Simulation summary

* AsGaInP (space group R3m, rhombohedral), +0.75% strain applied along the [112̄0] axis: GGA-PBE energy relative to the unstrained cell 0.367 meV/atom, uniaxial stress, positive in tension 0.667 GPa
* Ga₃InSe₂Te₂ (space group P3m1, trigonal), -1.6% biaxial strain parallel to (0001): vdW-DF-cx energy relative to the unstrained cell 4.357 meV/atom, mean in-plane stress, positive in tension -1.453 GPa